DFT results

## F⁻ attack on a GeH2F-SiH3 cluster representing SiGe with Ge–Si bond rupture in aqueous medium, explicit solvation by 3 extra waters, 1 molar etchant, direct channel, not via an adduct
ωB97M-V/SMD//B3LYP-D4 results
remark: this method missed its lab check
electronic energy change on forming the reactant complex from the isolated reactants: -26.1 kJ mol⁻¹
electronic energy of the first transition state relative to the separated reactants (Ge-F forms, Ge-O forms and Ge-Si breaks): 92.8 kJ/mol
electronic energy ΔE of the intermediate (scissile bond broken, incoming group attached to the center) with respect to the free reactants: 69.8 kJ mol⁻¹
electronic energy of the hydrogen-transfer transition state (TS2) referenced to the infinitely separated reactants: 81.2 kJ mol⁻¹
electronic energy of the product complex relative to the isolated reactants: -69.7 kJ mol⁻¹

## acid hydrolysis of the Si–O bond in the SiO2 cluster model SiF3-OSiH3 by aqueous H3O⁺, +1 explicit H2O, [etchant] = 1 M, associative route
ωB97M-V/SMD//B3LYP-D4 results
remark: this method missed its lab check; with so few waters the separated reactants lie too high, so the etchant seems too reactive
electronic energy change on forming the reactant complex from the isolated reactants: -13.1 kJ mol⁻¹
electronic energy of the first transition state (Si-O bond formation) relative to the separated reactants: 15.8 kJ mol⁻¹
E_el(INT1, adduct) − E_el(separated reactants): 7.3 kJ mol⁻¹
electronic energy of the second transition state (2 hydrogen transfers) with respect to the isolated reactants: 37.1 kJ mol⁻¹
ΔE(TS3, Si–O cleavage) relative to isolated reactants: 19.1 kJ mol⁻¹
electronic energy of the product complex relative to the isolated reactants: 5.2 kJ mol⁻¹